With PBE+U, we obtain for a nanosheet of CdMnCl₄ (+2% in-plane uniaxial strain perpendicular to the shortest lattice vector, other dimensions fixed) a calculated band-gap energy of 3.6 eV.

With PBE, we obtain for a sheet of PtSe2 (on the lattice of HfSe2) (remark: without LO-TO splitting) a top zone-centre optical mode of 222 1/cm.

With vdW-DF-C09, we obtain for Ga₅P₂As₃ in I4̄m2, #119 a reciprocal of the direction-averaged inverse hole effective mass of 0.101 m_0.

Calculations on a nanosheet of PdTe₂ with optB88-vdW yield a CBM depth below vacuum of 4.1 eV.

With rev-vdW-DF2, we obtain for SnMoSe₄ in P2/m, #10 (using the SnMoS₄ cell parameters) a mean nearest-neighbour distance of 2.542 Å and a mean Se-site bond distance (CN = 3) of 2.613 Å.

Calculations on Sc₂Ru₃Cu₃C₂ in P4̄m2, #115 with revPBE yield a cell volume per atom of 13 Å3/atom.

Calculations on Ti₃Ta₂NbC₆ in P3m1, #156 (+2.4% equibiaxial strain in (0001)) with PET-MAD-S 1.6 (machine-learned potential) yield a strain-induced change in total energy of 17.77 meV/atom and a mean biaxial stress (tension positive) of 11.04 GPa.

Calculations on In₄PAs₃ in Cmm2, #35 with r2SCAN+D3(BJ)-ATM yield a cell volume per atom of 27 Å3/atom.

Calculations on TaNb₂AsO₁₀ in Pm, #6 with r2SCAN yield a unit cell dimension a of 3.909 Å, a length of lattice vector b of 3.766 Å, a lattice constant c of 12.64 Å, a mass density of 5.369 g/cm3, a mean nearest-neighbour distance of 1.828 Å and a lattice parameter β (conventional cell) of 90.04 degrees.

Calculations on Al₂B₂N₃P in P6̄m2, #187 with PBE (remark: doubtful) yield an electronic DOS in a window of about ±0.2 eV centered on the Fermi energy of 0.099 states/eV per atom.

With r2SCAN, we obtain for SrPtSb in P-6m2 (remark: without LO-TO splitting) a top zone-centre optical mode of 187 1/cm.

With LDA, we obtain for GeS in P6₃mc, #186 an electronic DOS in a window of about ±0.2 eV centered on the Fermi energy of 0.083 states/eV per atom.

Calculations on Bi₂S₃ in R3̄m, #166 with PBE+D3(BJ) yield a wavenumber of the lowest-lying optical phonon at the Brillouin zone centre (negative if imaginary) of 44.07 1/cm.

With r2SCAN, we obtain for Ru₃NiPt₂Al₆ in Cmmm, #65 a unit cell dimension a of 4.271 Å, a length of lattice vector b of 12.83 Å, a lattice constant c of 5.847 Å, a mass density of 9.474 g/cm3 and a mean nearest-neighbour distance of 2.553 Å.

With r2SCAN, we obtain for GeBi₂SeTe₃ in Imm2, #44 a calculated band-gap energy of 0.2 eV.

Calculations on BaGeF4 in P4/nmm with rev-vdW-DF2 yield a reciprocal of the direction-averaged inverse hole effective mass of 2.136 m_0.